Calculated properties

formula & space group & theory & calculated minimum direct band gap [eV] \\
\hline
Cs6AlSb3 & P21/m & HSE06 & 1.41 \\